First-principles data

When CaTiGa [P4/nmm] (in the CaScGa lattice) is calculated with PBEsol+DMFT, the largest local d moment surviving at long times in the paramagnet is 0.384 μ_B, the largest instantaneous d-electron local moment is 1.711 μ_B and the quasi-particle mass in units of the bare band mass is 1.332.